First-principles data

Bi3Ca4O2Sr2 in I4/mmm | r²SCAN+rVV10 | DOS at EF with SOC 0.31 per eV per atom
Fe14IrRh in P4/mmm | DFT-r2SCAN | DOS at EF with SOC 0.61 per eV per atom | atomisation energy per atom including spin-orbit effects 4.84 eV atom⁻¹
BaCu2Ir in R3m | DFT-r2SCAN | DOS at EF with SOC 0.45 per eV per atom
Sn3AsTeSe in P21/m | r²SCAN+rVV10 | DOS at EF with SOC 0.35 per eV per atom
AgCaSnTe3 in P21/m | r²SCAN+rVV10 | DOS at EF with SOC 0.47 per eV per atom
IrRh in C2/m | DFT-r2SCAN | DOS at EF with SOC 1.28 per eV per atom | atomisation energy per atom including spin-orbit effects 5.80 eV atom⁻¹
N4Sb3Th4 in Amm2 | DFT-r2SCAN | DOS at EF with SOC 0.14 per eV per atom
Pt4Sc3Ti in I4/mmm | DFT-r2SCAN | DOS at EF with SOC 0.73 per eV per atom | atomisation energy per atom including spin-orbit effects 5.81 eV atom⁻¹
Ag5Pt3 in R-3m | DFT-r2SCAN | DOS at EF with SOC 0.42 per eV per atom
GaNi15Sb4 in P4/mmm | DFT-r2SCAN | DOS at EF with SOC 0.65 per eV per atom
Sc8SeSi3Te4 in R-3m | DFT-r2SCAN | DOS at EF with SOC 0.33 per eV per atom
CoTaSe4 in Pmn21 | r²SCAN+rVV10 | DOS at EF with SOC 0.12 per eV per atom
YZrSb in P4/nmm | r²SCAN+rVV10 | DOS at EF with SOC 0.70 per eV per atom
Bi2Cu2InO4Te2 in I4/mmm | r²SCAN+rVV10 | DOS at EF with SOC 0.16 per eV per atom
Ni2SbZr5 in I4/mcm | DFT-r2SCAN | DOS at EF with SOC 0.88 per eV per atom
Mg5Pt2 in Ibam | DFT-r2SCAN | DOS at EF with SOC 0.39 per eV per atom | atomisation energy per atom including spin-orbit effects 3.33 eV atom⁻¹
ordered LaSb0.8P0.2 in I4/mmm | r²SCAN+rVV10 | DOS at EF with SOC 0.09 per eV per atom
Ag2LaSn2 in P21/m | DFT-r2SCAN | DOS at EF with SOC 0.41 per eV per atom
Pt2Ga in Pnma | DFT-r2SCAN | DOS at EF with SOC 0.40 per eV per atom
AgAu3La6 in P21/m | DFT-r2SCAN | DOS at EF with SOC 0.83 per eV per atom
BiEuNO5 in Cm | DFT-r2SCAN | DOS at EF with SOC 0.60 per eV per atom
AlAuBaSn2 in I4mm | DFT-r2SCAN | DOS at EF with SOC 0.33 per eV per atom
FeHfMnZr in F-43m | DFT-r2SCAN | DOS at EF with SOC 0.99 per eV per atom | atomisation energy per atom including spin-orbit effects 4.90 eV atom⁻¹
AuHf2Zn2 in P4/mbm | DFT-r2SCAN | DOS at EF with SOC 0.46 per eV per atom